Computed values

[r2SCAN with independent particles and HSE06's gap] B2 C6 Ca1 (space group Fmm2), gap: HSE06, wavelength: 589, thickness: 500: polarization anisotropy of the absorption onset = 1.47 eV, α at λ = 589 nm = 26.93 per μm, theoretical maximum solar cell efficiency for a film 500 nm thick = 31.6 %, independent-particle electronic dielectric constant = 9.22
[r2SCAN+U with independent particles and HSE06's gap] Hf1 O6 V2 (space group Pbcn), gap: HSE06, wavelength: 589, thickness: 500: polarization anisotropy of the absorption onset = 0.30 eV, α at λ = 589 nm = 0.00 per μm, theoretical maximum solar cell efficiency for a film 500 nm thick = 15.2 %, independent-particle electronic dielectric constant = 5.87